Simulation summary

## Au_2 on clean AlN(10$\bar{1}$0), lowest-energy non-flat-lying structure
r2SCAN+rVV10 results
shortest intracluster Au–Au distance: 2.48 Å
nearest-neighbour distance to surface N: 2.13 Å
cluster charge by Bader (QTAIM) partitioning: -0.38 e
net spin magnetisation of the cluster by Hirshfeld partitioning: 0.0 μ_B
adhesion energy from a single-point free-cluster reference at the supported geometry (positive if bound): 2.68 eV

## a 4-atom Au cluster on Ru(0001), lowest heaped or upright form
r2SCAN+rVV10 results
remark: the program warned about an electronic state
shortest intracluster Au–Au distance: 2.69 Å
nearest-neighbour distance to surface Ru: 2.63 Å
cluster charge by Bader (QTAIM) partitioning: -0.72 e
net spin magnetisation of the cluster by Hirshfeld partitioning: 0.0 μ_B
adhesion energy from a single-point free-cluster reference at the supported geometry (positive if bound): 9.22 eV

## Au_5 cluster on TiN(111) with NH at 100% of the next-layer N sites, most stable isomer lying flat on the surface
r2SCAN+rVV10 results
remark: an idealized termination
shortest intracluster Au–Au distance: 2.58 Å
nearest-neighbour distance to surface H: 2.47 Å
cluster charge by Bader (QTAIM) partitioning: -0.64 e
net spin magnetisation of the cluster by Hirshfeld partitioning: 0.0 μ_B
adhesion energy from a single-point free-cluster reference at the supported geometry (positive if bound): 2.74 eV

## Au_6 on clean TaC(100), lowest-energy non-flat-lying structure
r2SCAN+rVV10 results
shortest intracluster Au–Au distance: 2.69 Å
nearest-neighbour distance to surface C: 2.13 Å
cluster charge by Bader (QTAIM) partitioning: -1.46 e
net spin magnetisation of the cluster by Hirshfeld partitioning: 0.0 μ_B
adhesion energy from a single-point free-cluster reference at the supported geometry (positive if bound): 7.96 eV

## Au_6 on clean MgO(100), lowest-energy non-flat-lying structure
r2SCAN+rVV10 results
shortest intracluster Au–Au distance: 2.58 Å
nearest-neighbour distance to surface O: 2.30 Å
cluster charge by Bader (QTAIM) partitioning: -0.58 e
net spin magnetisation of the cluster by Hirshfeld partitioning: 0.0 μ_B
adhesion energy from a single-point free-cluster reference at the supported geometry (positive if bound): 2.76 eV

## a 5-atom Au cluster on Cu(111), lowest heaped or upright form
r2SCAN+rVV10 results
shortest intracluster Au–Au distance: 2.69 Å
nearest-neighbour distance to surface Cu: 2.48 Å
cluster charge by Bader (QTAIM) partitioning: -1.06 e
net spin magnetisation of the cluster by Hirshfeld partitioning: 0.0 μ_B
adhesion energy from a single-point free-cluster reference at the supported geometry (positive if bound): 9.65 eV